DFT results

DFT-PBE predicts that the (110) face of Co2FeZn (P4/mmm, tetragonal) (8.1 Å film) has an electron work function of 4.77 eV. DFT-PBEsol gives the (11-20) face of CoNi2Si6 (P-3m1, trigonal) (7.5 Å film) an electron work function of 4.94 eV.